[WC] YScCu2 (P4/mmm): density of states within about 0.4 eV of the Fermi level = 0.788 states/eV per atom
[PBE+D3(BJ)] LuOBiS2 (P4/nmm), sheet, 1 layer: ionization potential = 4.89 eV
[GFN1-xTB (tight binding)] Si6Ge5Sn (P3m1), substitutional cobalt on the silicon site (site 3 of 6), 1 in 18: density of states within about 0.4 eV of the Fermi level = 0.289 states/eV per atom
[r2SCAN] vacancy-ordered double perovskite rubidium hexaiodoplatinate(111) surface, 6.4 Å film: surface energy = 0.07 J/m²
[MACE-MPA-0 (machine-learned potential)] ZrPtGe2 (Pmma): volume = 17.7 Å³ per atom
[PBE] cubic perovskite CaSnO3 (Pm-3m), K substituting for Ca, 1 in 8: substitution energy = 3.23 eV
[r2SCAN] NbIrSi(001) surface (Pnma), 10.9 Å film: density of states within about 0.2 eV of the Fermi level = 0.631 states/eV per atom
[LDA] β-zirconium monosilicide(010) surface, 9.9 Å film (remark: doubtful: it includes the strain energy of another functional's geometry): surface energy = 2.30 J/m²